Task: estimate the r²SCAN result for AlBMnO6Sn (R3, rhombohedral).
Answer: average electron effective mass 0.45 m_e

Q: What does PET-MAD-S 1.6 (machine-learned potential) give for Rb2S4SrZn2 (C2/m, monoclinic) (on the lattice of Cs2SrZn2S4)?
A: The Hill shear modulus is 11.52 GPa, the E_VRH is 28.52 GPa, the Poisson's ratio (Hill) is 0.238, the longitudinal acoustic velocity (polycrystalline average) is 3.146 km/s, the transverse elastic wave velocity in the polycrystal is 1.845 km/s and the Debye temperature from elastic constants is 200.1 K.

Q: What does CAM-B3LYP give for ordered Ba0.5Ca0.5Cd2As2 (Cmmm, orthorhombic)?
A: The spectral reflectance at 589 nm is 29.22 %, the real part of the complex refractive index at 589 nm is 3.353, the extinction coefficient at 589 nm is 0.000, the real part of the complex refractive index at 193 nm is 2.312 and the extinction coefficient at 193 nm is 2.756.

Q: What does MACE-MPA-0 (machine-learned potential) give for AuFe4Mo (F-43m, cubic)?
A: The minimum optical phonon frequency ω_min at the Γ point (imaginary modes negative) is 119.0 cm^-1.